Within r2SCAN, a (001)-oriented Li2Ta3N5 surface (C2/m, #12) (film 9.6 angstroms in thickness) (remark: doubtful: the cell's symmetry or starting geometry may have kept it from a lower structure) is found to have a surface energy γ of 2.07 J/m2.
Within PET-MAD-S 1.6 (machine-learned potential), a (110)-oriented AuCu4 surface (I4/mmm, #139) (film 7.7 angstroms in thickness) is found to have a surface energy γ of 1.51 J/m2. Experiment gives Cu0.8Au0.2 (alloy) a mean surface energy of 1.16 J/m² (1123 K).
Within PBEsol, the (10-10) surface of HfRhGe (P-62m) (22.7 Å film) is found to have a surface energy γ of 2.48 J/m2.
a (11-20)-oriented LiCeCu2P2 surface (P-3m1, #164) (film 5.9 angstroms in thickness) was studied in optPBE-vdW (remark: doubtful: it includes the strain energy of another functional's geometry), where its surface energy γ equals 1.22 J/m2.